Relaxed structures from a DFT study of interstitial Si near the interface of HfO2/SiO2 on Si(001)

They can include metastable forms and reference structures, such as a clean host or a free molecule. Learned potentials proposed many of the starting structures, and made any amorphous part.

A periodic cell (H4Hf33O130Si123, charge +2), relaxed in r2SCAN:
290
Lattice="10.8885 0 0 0 10.8885 0 1.0762 -0.3654 37.9438" pbc="T T T"
O 2.882 2.762 0.134
O 8.34 8.133 0.158
Si 4.059 3.887 0.323
Si 9.479 9.292 0.29
Si 2.03 7.082 0.399
Si 4.117 9.422 0.42
Si 1.623 1.775 0.47
Si 7.211 7.008 0.497
Si 7.528 1.818 0.598
Si 9.195 3.597 0.619
Si 2.845 0.076 1.628
Si 0.257 8.167 1.555
Si 8.499 0.039 1.734
Si 5.691 2.799 1.673
Si 3.045 5.493 1.74
Si 5.646 8.228 1.743
Si 8.315 5.412 1.79
Si 0.116 2.801 1.88
Si 4.284 1.4 2.991
Si 9.791 6.813 3.001
Si 1.544 9.553 3.006
Si 1.573 4.191 3.09
Si 4.363 6.834 3.136
Si 7.044 9.594 3.057
Si 9.8 1.318 3.206
Si 6.944 4.13 3.164
Si 5.638 0.045 4.392
Si 8.359 2.727 4.444
Si 2.936 2.759 4.384
Si 2.924 8.21 4.39
Si 8.411 8.183 4.372
Si 0.269 -0.035 4.499
Si 0.218 5.515 4.45
Si 5.656 5.487 4.537
Si 1.615 1.389 5.792
Si 6.989 1.383 5.783
Si 4.259 4.101 5.801
Si 9.741 4.108 5.779
Si 1.577 6.868 5.784
Si 7.066 6.853 5.807
Si 9.742 9.515 5.794
Si 4.292 9.559 5.768
Si 8.367 0.011 7.109
Si 0.217 2.74 7.132
Si 5.639 2.745 7.134
Si 2.914 5.487 7.131
Si 5.665 8.203 7.137
Si 2.954 0.03 7.16
Si 8.396 5.462 7.162
Si 0.209 8.175 7.161
Si 4.317 1.392 8.516
Si 9.718 1.372 8.474
Si 1.566 4.127 8.484
Si 6.999 4.094 8.493
Si 4.296 6.82 8.49
Si 9.748 6.82 8.529
Si 1.571 9.54 8.496
Si 7.032 9.558 8.496
Si 11.053 -0.016 9.825
Si 8.341 2.715 9.845
Si 2.955 2.793 9.825
Si 5.695 0.034 9.854
Si 5.647 5.452 9.857
Si 11.096 5.45 9.871
Si 2.945 8.186 9.851
Si 8.367 8.184 9.867
Si 1.56 1.389 11.059
Si 9.679 4.095 11.18
Si 1.576 6.822 11.208
Si 6.992 6.822 11.212
Si 4.354 9.544 11.178
Si 7.02 1.363 11.277
Si 4.316 4.104 11.264
Si 9.699 9.539 11.261
Si 2.97 0.096 12.378
Si 11.047 2.659 12.41
Si 2.951 5.504 12.586
Si 8.341 5.467 12.568
Si 5.675 8.186 12.607
Si 11.097 8.169 12.571
Si 8.315 -0.039 12.684
Si 5.671 2.726 12.653
Si 1.511 4.033 13.695
Si 1.67 9.608 13.704
Si 4.271 1.308 13.928
Si 9.774 1.327 13.905
Si 9.723 6.816 13.944
Si 7.018 4.116 14.016
Si 4.248 6.908 14.006
Si 6.981 9.486 14.141
Si 2.594 2.497 15.042
Si 0.546 0.174 15.113
Si 10.932 5.173 15.07
Si 8.732 2.966 15.181
Si 3.269 8.748 15.17
Si 5.071 10.388 15.235
Si 5.839 5.761 15.27
Si 8.2 7.851 15.443
O 1.549 1.368 15.626
O 9.853 4.064 15.716
O 7.028 6.762 15.779
H 0.852 5.79 16.148
O 3.016 3.336 16.384
O 8.17 2.19 16.524
O 11.143 10.187 16.487
H 5.336 -0.082 16.645
O 2.447 8.571 16.624
O 5.078 5.376 16.674
O 8.84 8.125 16.957
Si 1.234 9.293 17.429
Si 2.534 3.389 17.913
O 6.403 3.505 17.915
O 9.951 5.893 17.892
Si 7.809 2.709 17.996
O 1.005 3.968 18.069
Si 5.252 4.627 18.067
Si 9.745 7.483 18.133
O 11.191 8.199 18.182
O 2.592 1.906 18.537
O 9.137 3.49 18.571
O 3.769 4.212 18.623
Si 10.434 4.506 18.571
O 1.914 10.22 18.576
O 7.432 1.504 18.994
O 5.913 5.573 19.236
Si 1.964 0.711 19.384
O 9.022 7.64 19.622
O 11.339 1.189 19.803
O 10.661 4.837 20.15
O 6.538 10.145 20.084
Si 7.424 0.611 20.311
O 8.99 0.272 20.613
O 2.841 0.5 20.737
Si 6.237 5.242 20.764
Si 10.333 1.036 21.027
Si 9.245 7.966 21.187
O 7.719 4.831 21.291
Hf 5.918 8.796 21.334
O 5.194 4.15 21.379
O 6.053 6.673 21.525
O 10.346 9.038 21.478
O 6.899 1.333 21.67
Hf 9.706 4.493 21.744
O 3.163 5.818 21.661
O 9.995 2.459 21.818
O 7.804 8.392 21.933
O 2.767 3.191 22.043
O 4.01 8.356 21.961
Si 3.803 4.402 22.129
O 9.461 6.632 22.181
O 1.456 7.803 22.242
O 11.098 0.37 22.317
Si 2.905 7.233 22.382
Hf 2.929 1.109 22.575
O 5.63 10.072 22.845
O 11.212 4.74 23.101
Hf 7.472 6.497 23.133
Hf 11.378 9.337 23.148
O 2.601 10.157 23.541
Hf 6.594 0.855 23.55
O 4.623 1.662 23.623
O 1.553 1.929 23.716
O 3.817 4.554 23.811
O 6.366 4.947 23.846
Hf 10.416 1.689 23.94
O 8.776 4.932 23.928
O 8.389 2.111 23.975
O 3.253 7.163 24.044
O 5.821 7.576 24.067
Hf 4.285 9.096 24.12
Hf 1.82 3.886 24.173
Si 8.833 9.294 24.536
Hf 10.401 6.088 24.581
O 8.474 7.574 24.668
O 11.377 7.891 24.699
O 10.859 0.003 24.848
O 7.434 10.241 24.82
Hf 7.503 3.661 25.027
Hf 4.992 5.933 25.02
O 10.974 3.075 25.324
O 1.298 5.496 25.353
O 4.744 -0.222 25.522
O 6.51 1.753 25.456
Hf 4.499 2.343 25.649
O 2.654 3.07 25.888
O 5.522 4.026 26.013
Hf 2.042 7.271 26.05
O 3.618 8.603 26.051
O 9.257 9.308 26.195
O 9.766 5.979 26.442
O 6.688 6.239 26.352
O 3.656 5.954 26.506
Hf 6.399 -0.144 26.795
Hf 10.784 10.491 26.836
O 7.952 3.734 26.943
Hf 8.395 7.458 26.871
O 1.743 0.74 26.965
O 1.313 9.05 26.969
O 10.038 1.445 27.17
Hf 0.997 2.664 27.2
Hf 3.259 10.287 27.162
O 4.606 1.402 27.391
O 6.959 8.858 27.472
Hf 6.525 4.966 27.943
O 1.766 6.736 28.068
O 7.155 1.123 28.204
O 10.411 3.878 28.238
O 9.962 7.74 28.206
O 5.014 10.066 28.271
Hf 8.859 2.494 28.37
O 2.291 3.693 28.393
Hf 3.331 5.444 28.518
O 8.072 6.084 28.599
O 4.889 3.866 28.651
O 5.172 6.499 28.784
Hf 10.031 5.783 28.919
O 10.584 10.249 28.931
Hf 11.682 8.432 29.039
O 2.662 9.476 28.952
Hf 5.556 2.088 29.189
Hf 5.769 8.371 29.173
O 1 1.784 29.434
O 7.3 3.471 29.429
O 3.834 1.279 30
O 11.164 6.887 30.246
O 9.278 1.881 30.261
Hf 2.402 2.908 30.307
O 7.349 8.376 30.262
O 2.911 5.105 30.398
Hf 10.829 0.497 30.613
Hf 3.187 10.282 30.656
O 9.598 4.694 30.788
O 4.622 8.908 30.849
O 1.077 9.413 30.938
O 5.865 2.504 31.277
Hf 7.947 3.259 31.441
O 1.932 0.92 31.724
O 1.1 3.725 31.669
Si 7.717 8.484 31.831
Si 10.635 4.538 32.03
O 3.555 3.388 32.085
O 7.099 4.954 32.05
O 9.209 7.95 32.057
O 2.522 7.28 32.203
Hf 11.198 7.89 32.216
O 9.877 0.101 32.314
O 7.455 10.009 32.287
Hf 2.617 5.24 32.484
Si 4.87 2.597 32.585
O 7.837 1.735 32.651
O 11.299 5.855 32.691
O 6.542 7.621 32.659
O 3.139 9.859 32.79
O 4.768 5.998 32.911
Si 8.4 0.262 32.969
O 4.272 1.138 33.002
Hf 4.144 8.022 33.004
Si 2.758 0.524 33.123
O 9.785 3.623 33.091
Si 6.425 5.983 33.067
O 5.467 3.36 33.886
O 11.198 8.775 33.951
O 1.913 0.807 34.418
O 2.516 5.26 34.423
O 7.221 5.908 34.473
O 8.227 0.075 34.573
Si 9.992 3.464 34.778
O 3.495 7.654 34.803
O 11.53 2.944 35.086
O 9.296 7.494 35.218
O 8.799 2.512 35.25
O 3.491 2.599 35.343
O 9.631 4.944 35.292
Si 5.123 2.842 35.43
Si 10.777 8.183 35.401
O 6.2 1.602 35.542
Si 1.964 2.018 35.52
Si 8.497 6.108 35.489
Si 2.499 6.498 35.468
Si 7.807 1.262 35.603
O 11.88 7.036 35.69
O 10.834 9.257 36.626
O 5.463 3.853 36.651
O 2.906 5.926 36.916
O 1.863 1.329 36.966
O 7.849 6.053 36.963
O 8.171 0.8 37.084
H 5.836 9.626 37.145
H 10.74 3.635 37.219
O 4.108 7.923 37.874

A periodic cell (H4Hf33O130Si123, charge +2), relaxed in r2SCAN:
290
Lattice="10.8885 0 0 0 10.8885 0 1.0762 -0.3654 37.9438" pbc="T T T"
O 2.881 2.784 0.119
O 8.337 8.157 0.141
Si 4.05 3.917 0.321
Si 9.469 9.324 0.267
Si 2.022 7.104 0.379
Si 4.114 9.44 0.407
Si 1.616 1.803 0.454
Si 7.208 7.034 0.491
Si 7.522 1.855 0.586
Si 9.195 3.629 0.61
Si 0.254 8.198 1.535
Si 2.843 0.1 1.611
Si 8.493 0.069 1.717
Si 5.688 2.831 1.668
Si 3.036 5.52 1.733
Si 5.644 8.253 1.737
Si 8.316 5.441 1.784
Si 0.115 2.829 1.871
Si 4.284 1.423 2.98
Si 9.795 6.843 2.99
Si 1.545 9.577 2.993
Si 7.046 9.62 3.049
Si 1.574 4.215 3.086
Si 4.363 6.857 3.128
Si 9.8 1.34 3.194
Si 6.946 4.157 3.159
Si 5.642 0.071 4.385
Si 2.941 2.783 4.378
Si 8.364 2.752 4.436
Si 0.222 5.543 4.444
Si 2.927 8.236 4.381
Si 8.417 8.21 4.366
Si 0.272 -0.01 4.489
Si 5.66 5.513 4.533
Si 1.621 1.41 5.786
Si 6.997 1.407 5.777
Si 4.268 4.122 5.798
Si 9.747 4.132 5.772
Si 1.585 6.892 5.778
Si 7.074 6.877 5.802
Si 9.752 9.539 5.79
Si 4.299 9.582 5.761
Si 8.377 0.038 7.104
Si 0.226 2.764 7.126
Si 5.65 2.766 7.133
Si 2.925 5.512 7.126
Si 5.674 8.227 7.132
Si 2.964 0.052 7.156
Si 8.405 5.485 7.159
Si 0.221 8.199 7.159
Si 4.332 1.407 8.516
Si 9.731 1.395 8.472
Si 1.579 4.149 8.477
Si 7.012 4.115 8.492
Si 4.309 6.842 8.489
Si 9.763 6.84 8.527
Si 1.586 9.561 8.498
Si 7.046 9.582 8.489
Si 11.068 0.007 9.826
Si 8.356 2.736 9.846
Si 2.969 2.813 9.818
Si 5.711 0.048 9.859
Si 5.663 5.475 9.857
Si 11.117 5.471 9.871
Si 2.965 8.208 9.857
Si 8.385 8.211 9.86
Si 1.58 1.41 11.057
Si 9.7 4.115 11.178
Si 1.597 6.842 11.214
Si 7.013 6.851 11.205
Si 4.379 9.556 11.195
Si 7.041 1.376 11.281
Si 4.329 4.122 11.257
Si 9.716 9.56 11.262
Si 2.994 0.119 12.38
Si 11.065 2.675 12.411
Si 5.686 2.744 12.643
Si 2.975 5.521 12.591
Si 8.37 5.506 12.556
Si 5.708 8.192 12.632
Si 11.116 8.192 12.573
Si 8.337 -0.026 12.698
Si 1.527 4.053 13.692
Si 1.698 9.624 13.703
Si 4.295 1.327 13.934
Si 9.803 1.338 13.914
Si 7.044 4.148 13.975
Si 9.75 6.84 13.957
Si 4.288 6.895 14.031
Si 7.016 9.494 14.174
Si 2.614 2.521 15.037
Si 0.581 0.183 15.127
Si 8.74 3.002 15.142
Si 10.951 5.188 15.077
Si 3.301 8.743 15.153
Si 5.091 10.399 15.24
Si 5.887 5.742 15.303
Si 8.242 7.85 15.495
O 1.578 1.388 15.627
O 9.854 4.092 15.703
O 7.059 6.768 15.804
H 0.846 5.792 16.18
O 3.018 3.391 16.365
O 8.097 2.251 16.453
O 11.201 10.191 16.506
O 2.472 8.528 16.595
H 5.337 -0.072 16.653
O 5.2 5.285 16.721
O 8.885 8.071 17.025
Si 1.294 9.272 17.424
Si 2.568 3.38 17.905
Si 7.852 2.654 17.982
O 10.019 5.876 18.044
O 6.427 3.414 18.105
O 1.048 3.951 18.123
Si 5.298 4.573 18.143
Si 9.812 7.472 18.21
O 11.252 8.2 18.207
O 2.662 1.867 18.45
O 9.197 3.424 18.508
O 3.792 4.18 18.641
Si 10.469 4.44 18.641
O 2.034 10.172 18.557
O 7.63 1.326 18.857
Si 2.073 0.682 19.332
O 5.881 5.535 19.333
O 11.439 1.133 19.743
O 9.14 7.694 19.722
O 6.668 10.03 19.984
Si 7.584 0.475 20.198
O 10.638 4.627 20.254
O 9.14 0.066 20.526
O 2.967 0.512 20.68
Si 6.286 5.092 20.829
Si 10.46 0.863 20.97
O 7.731 4.444 21.126
Si 9.231 7.849 21.319
Hf 6.016 8.731 21.265
O 7.053 1.283 21.506
O 5.195 4.039 21.457
O 6.268 6.541 21.594
O 3.257 5.745 21.718
O 10.057 2.221 21.828
Hf 9.599 4.259 21.783
O 4.19 8.263 21.991
O 7.814 8.374 22.025
O 10.265 8.834 21.952
O 2.701 3.154 22.116
O 1.642 7.784 22.129
O 11.303 0.181 22.199
Si 3.814 4.311 22.209
O 9.31 6.428 22.186
Si 3.062 7.182 22.404
Hf 2.949 1.054 22.541
O 5.731 10.084 22.716
O 11.063 4.618 23.198
Hf 0.815 9.262 23.18
Hf 7.463 6.604 23.34
Hf 6.774 0.872 23.396
O 4.662 1.614 23.534
O 2.781 10.075 23.48
O 8.618 -0.13 23.704
O 1.465 1.745 23.683
O 8.415 2.458 23.813
O 6.335 4.949 23.822
Hf 10.3 1.41 23.891
O 3.778 4.431 23.891
O 3.322 7.12 24.065
Hf 1.72 3.692 24.16
O 5.826 7.532 24.166
Hf 4.523 9.163 24.194
O 8.679 5.184 24.289
Hf 10.477 6.035 24.635
O 11.455 7.805 24.656
O 8.504 7.976 24.736
O 10.921 10.545 24.801
Hf 4.934 5.852 25.026
Si 8.363 9.688 24.95
O 6.695 9.96 25.038
Hf 7.455 3.707 25.062
O 10.933 2.847 25.302
O 6.576 1.698 25.379
O 1.325 5.379 25.368
O 4.423 -0.018 25.622
Hf 4.505 2.268 25.566
O 2.625 2.885 25.85
O 5.495 4.001 26.039
Hf 2.067 7.219 26.047
O 3.668 8.562 26.05
O 6.696 6.219 26.338
O 3.635 5.941 26.55
O 9.892 6.119 26.582
Hf 10.524 10.281 26.799
Hf 6.222 -0.044 26.897
Hf 8.284 7.536 26.878
O 1.335 9.013 26.919
O 1.577 0.613 27
O 7.938 3.737 26.996
O 9.897 1.288 27.114
Hf 3.1 10.2 27.132
Hf 0.979 2.518 27.174
O 4.766 1.559 27.427
O 6.925 8.9 27.567
O 9.895 8.429 27.69
Hf 6.548 4.991 27.988
O 1.552 6.619 28.024
O 10.418 3.773 28.172
O 7.141 1.1 28.328
O 2.317 3.63 28.331
O 4.878 10.087 28.287
Hf 8.821 2.408 28.362
Hf 3.29 5.403 28.515
O 8.182 6.179 28.53
O 4.89 3.966 28.747
Hf 10.142 5.69 28.676
O 5.151 6.531 28.783
Hf 11.607 8.534 28.982
O 2.633 9.343 28.98
O 10.62 10.353 28.987
Hf 5.554 2.151 29.238
Hf 5.701 8.401 29.202
O 0.977 1.804 29.425
O 7.313 3.516 29.434
O 3.82 1.299 30.003
O 10.835 7.051 30.048
O 9.265 1.89 30.269
Hf 2.375 2.914 30.287
O 7.285 8.35 30.291
O 2.706 5.137 30.357
Hf 3.149 10.285 30.636
Hf 10.822 0.546 30.658
O 9.651 4.643 30.68
O 4.6 8.95 30.887
O 1.051 9.427 30.938
O 5.887 2.54 31.309
Hf 7.97 3.308 31.445
O 1.918 0.941 31.712
O 1.1 3.66 31.726
Si 7.653 8.513 31.852
O 3.592 3.466 32.011
Si 10.643 4.528 31.954
O 7.098 5.012 32.035
O 9.137 7.983 32.117
O 2.508 7.313 32.161
Hf 11.119 7.928 32.172
O 9.847 0.086 32.336
O 7.401 10.052 32.271
Hf 2.614 5.276 32.467
O 11.3 5.89 32.525
O 7.855 1.776 32.649
Si 4.865 2.657 32.584
O 6.479 7.663 32.699
O 3.133 9.907 32.78
O 4.732 6.015 32.897
Si 8.366 0.285 32.966
O 4.244 1.214 33.011
Hf 4.11 8.056 33
Si 2.748 0.568 33.114
O 9.75 3.693 33.054
Si 6.392 6.009 33.067
O 5.441 3.426 33.891
O 11.182 8.757 33.923
O 1.896 0.849 34.404
O 2.426 5.293 34.398
O 7.181 5.926 34.477
O 8.173 0.102 34.569
Si 9.964 3.505 34.746
O 3.438 7.673 34.788
O 11.496 2.976 35.061
O 8.772 2.549 35.215
O 9.254 7.528 35.205
O 3.46 2.659 35.335
O 9.608 4.982 35.269
Si 5.095 2.893 35.431
Si 10.739 8.203 35.386
O 6.169 1.651 35.533
Si 1.937 2.062 35.505
Si 8.465 6.135 35.48
Si 2.444 6.521 35.458
Si 7.777 1.305 35.589
O 11.829 7.055 35.708
O 10.804 9.294 36.597
O 5.444 3.899 36.651
O 2.882 5.948 36.896
O 1.847 1.371 36.952
O 7.837 6.074 36.962
O 8.153 0.854 37.07
H 5.837 9.642 37.134
H 10.737 3.667 37.208
O 4.112 7.936 37.855

A periodic cell (H4Hf33O130Si123, charge +1, net moment 1 μB), relaxed in r2SCAN:
290
Lattice="10.8885 0 0 0 10.8885 0 1.0762 -0.3654 37.9438" pbc="T T T"
O 2.854 2.738 0.121
O 8.324 8.112 0.19
Si 4.036 3.859 0.286
Si 9.463 9.272 0.289
Si 1.598 1.737 0.422
Si 2.011 7.057 0.395
Si 4.108 9.393 0.408
Si 7.204 6.976 0.506
Si 7.514 1.797 0.572
Si 9.184 3.579 0.599
Si 2.835 0.058 1.606
Si 5.678 2.786 1.647
Si 0.248 8.153 1.552
Si 8.488 0.026 1.725
Si 3.039 5.468 1.723
Si 5.637 8.207 1.739
Si 0.107 2.774 1.849
Si 8.317 5.388 1.792
Si 4.276 1.385 2.97
Si 9.789 6.798 2.997
Si 1.539 9.542 2.995
Si 7.036 9.58 3.047
Si 1.566 4.166 3.066
Si 4.353 6.813 3.125
Si 9.793 1.305 3.192
Si 6.933 4.109 3.15
Si 5.633 0.037 4.378
Si 2.934 2.747 4.368
Si 8.355 2.716 4.431
Si 0.222 5.498 4.436
Si 2.921 8.199 4.377
Si 8.409 8.174 4.364
Si 0.267 -0.041 4.486
Si 5.656 5.475 4.526
Si 1.614 1.382 5.78
Si 6.987 1.375 5.77
Si 4.257 4.092 5.789
Si 9.738 4.1 5.765
Si 7.064 6.845 5.797
Si 1.576 6.858 5.771
Si 9.743 9.509 5.783
Si 4.29 9.552 5.754
Si 2.957 0.027 7.148
Si 8.371 0.012 7.097
Si 0.219 2.738 7.119
Si 5.641 2.741 7.123
Si 2.92 5.487 7.119
Si 0.214 8.172 7.149
Si 5.668 8.201 7.125
Si 8.4 5.459 7.152
Si 4.322 1.388 8.507
Si 9.722 1.374 8.465
Si 1.569 4.129 8.468
Si 7.002 4.094 8.482
Si 4.3 6.823 8.482
Si 9.753 6.82 8.518
Si 1.576 9.54 8.488
Si 7.036 9.561 8.481
Si 5.704 0.034 9.848
Si 11.062 -0.009 9.816
Si 8.347 2.72 9.836
Si 2.96 2.798 9.808
Si 5.656 5.459 9.847
Si 2.957 8.195 9.848
Si 8.377 8.196 9.849
Si 11.109 5.456 9.861
Si 1.569 1.399 11.048
Si 4.319 4.112 11.246
Si 9.688 4.105 11.166
Si 1.587 6.831 11.202
Si 7.003 6.841 11.193
Si 9.707 9.549 11.25
Si 4.368 9.552 11.185
Si 7.028 1.366 11.271
Si 2.988 0.121 12.375
Si 11.054 2.669 12.398
Si 8.363 5.502 12.542
Si 5.675 2.739 12.634
Si 2.968 5.516 12.578
Si 5.697 8.19 12.614
Si 11.109 8.186 12.561
Si 8.328 -0.032 12.683
Si 1.514 4.054 13.675
Si 1.687 9.625 13.689
Si 4.281 1.338 13.937
Si 9.785 1.339 13.9
Si 9.739 6.842 13.943
Si 7.03 4.152 13.958
Si 4.274 6.903 14.014
Si 7.004 9.492 14.154
Si 2.593 2.537 15.041
Si 0.565 0.187 15.108
Si 8.724 3.009 15.126
Si 10.942 5.193 15.062
Si 3.292 8.754 15.143
Si 5.085 10.403 15.225
Si 5.872 5.752 15.283
Si 8.231 7.857 15.478
O 1.562 1.39 15.607
O 9.845 4.095 15.67
O 7.052 6.769 15.783
H 0.841 5.793 16.164
O 8.079 2.275 16.439
O 2.955 3.427 16.363
O 11.182 10.194 16.477
H 5.34 -0.08 16.64
O 2.473 8.559 16.588
O 5.16 5.303 16.685
O 8.877 8.102 16.993
Si 1.282 9.297 17.413
Si 2.529 3.425 17.915
Si 7.83 2.696 17.966
O 9.983 5.905 18.01
O 6.408 3.463 18.07
Si 5.277 4.618 18.123
O 1.018 4.007 18.154
Si 9.797 7.501 18.191
O 11.248 8.208 18.172
O 2.617 1.907 18.44
O 9.173 3.46 18.492
O 1.999 10.218 18.536
O 3.773 4.22 18.623
Si 10.431 4.493 18.674
O 7.581 1.363 18.821
Si 2.027 0.723 19.33
O 5.877 5.607 19.275
O 11.388 1.166 19.725
O 9.133 7.757 19.685
O 6.6 10.121 20.008
Si 7.522 0.566 20.197
O 10.563 4.718 20.27
O 9.075 0.185 20.548
O 2.926 0.557 20.666
Si 6.257 5.215 20.794
Si 10.413 0.968 20.973
O 7.71 4.622 21.144
Si 9.248 7.959 21.282
Hf 5.988 8.828 21.316
O 5.17 4.152 21.395
O 6.965 1.406 21.468
O 6.19 6.668 21.545
O 3.227 5.865 21.612
O 10.03 2.343 21.801
O 10.265 8.998 21.847
Hf 9.566 4.365 21.861
O 2.702 3.245 22.031
O 4.119 8.388 21.958
O 7.814 8.441 21.966
Si 3.778 4.431 22.131
O 1.575 7.865 22.127
O 11.255 0.315 22.213
O 9.375 6.572 22.179
Si 3.004 7.268 22.36
Hf 2.915 1.174 22.516
O 5.795 10.115 22.859
O 11.146 4.74 23.132
Hf 0.757 9.365 23.182
Hf 7.456 6.659 23.276
Hf 6.77 1.002 23.377
O 2.706 10.182 23.447
O 4.615 1.702 23.523
O 1.465 1.889 23.658
O 8.501 -0.121 23.83
O 8.397 2.496 23.77
O 3.746 4.592 23.794
O 6.332 5.022 23.782
Hf 10.321 1.527 23.9
O 8.718 5.149 24.035
O 3.279 7.202 24.02
O 5.793 7.609 24.12
Hf 4.394 9.173 24.137
Hf 1.752 3.827 24.164
Hf 10.459 6.163 24.535
O 11.44 7.942 24.678
O 8.368 7.99 24.668
O 10.936 -0.189 24.767
Si 8.011 9.65 24.949
Hf 7.455 3.78 25.033
Hf 4.942 5.91 24.998
O 6.56 1.758 25.318
O 10.941 2.985 25.267
O 1.281 5.496 25.373
O 4.583 -0.088 25.468
Hf 4.52 2.232 25.589
O 2.675 3.004 25.825
O 5.482 3.998 25.941
O 3.632 8.635 26.026
Hf 2.083 7.277 26.089
O 6.729 6.213 26.296
O 9.708 6.159 26.351
O 8.962 9.607 26.353
O 3.655 5.958 26.51
Hf 10.75 10.496 26.809
Hf 6.263 -0.173 26.88
O 1.685 0.767 26.898
O 7.941 3.759 26.946
Hf 8.349 7.524 26.932
O 1.34 9.076 27.005
O 10.027 1.454 27.1
Hf 3.179 10.325 27.103
Hf 0.973 2.693 27.17
O 4.624 1.269 27.412
O 6.746 8.86 27.603
Hf 6.52 4.959 27.948
O 7.205 1.177 28.093
O 1.885 6.841 28.115
O 10.38 3.947 28.181
O 9.975 7.793 28.211
O 2.262 3.778 28.322
Hf 8.847 2.474 28.353
O 4.905 3.851 28.596
Hf 3.401 5.469 28.553
O 8.061 6.134 28.58
O 5.214 6.516 28.795
O 10.641 10.291 28.873
Hf 9.998 5.793 28.952
O 2.796 9.687 29.025
Hf 11.711 8.466 29.081
Hf 5.59 2.002 29.204
O 0.914 1.867 29.355
O 7.303 3.477 29.425
Hf 5.789 8.414 29.372
O 5.442 10.569 29.564
O 3.749 1.558 29.95
Hf 2.332 2.976 30.229
O 11.158 6.852 30.236
O 9.252 1.878 30.252
O 2.875 5.11 30.409
O 7.378 8.18 30.38
Hf 10.882 0.474 30.598
Hf 3.701 10.44 30.611
O 9.556 4.688 30.787
O 11.697 9.344 30.948
O 4.533 8.582 30.967
O 5.848 2.533 31.261
Hf 7.919 3.228 31.43
O 1.919 0.843 31.603
O 1.042 3.688 31.69
Si 10.58 4.506 32.032
Si 7.709 8.383 31.952
O 3.484 3.378 32.098
O 7.079 4.928 32.086
O 9.17 7.813 32.21
Hf 11.16 7.856 32.234
O 9.871 0.129 32.293
O 2.418 7.215 32.27
O 7.472 9.938 32.307
Si 4.814 2.591 32.526
Hf 2.524 5.187 32.51
O 7.777 1.689 32.637
O 11.238 5.8 32.719
O 3.164 9.826 32.719
O 4.233 1.082 32.817
O 6.508 7.58 32.786
Si 8.395 0.238 32.942
Si 2.701 0.464 33.008
O 4.725 5.939 32.955
Hf 4.07 7.956 32.998
O 9.726 3.581 33.086
Si 6.378 5.928 33.114
O 5.43 3.285 33.859
O 11.174 8.754 33.98
O 1.893 0.783 34.324
O 2.455 5.206 34.458
O 7.181 5.818 34.525
O 8.238 0.051 34.558
Si 9.957 3.426 34.761
O 3.421 7.622 34.84
O 11.49 2.883 35.072
O 3.472 2.524 35.316
O 8.759 2.494 35.264
O 9.621 4.905 35.3
O 9.252 7.458 35.255
Si 5.099 2.782 35.396
Si 10.739 8.146 35.408
O 6.176 1.547 35.537
Si 1.937 1.957 35.46
Si 8.473 6.055 35.499
Si 2.443 6.462 35.479
Si 7.789 1.222 35.583
O 11.82 6.989 35.734
O 5.431 3.805 36.616
O 10.8 9.233 36.633
O 1.851 1.266 36.916
O 2.86 5.89 36.934
O 7.848 5.997 36.991
O 8.149 0.764 37.074
H 5.829 9.592 37.134
H 10.741 3.631 37.209
O 4.099 7.892 37.88
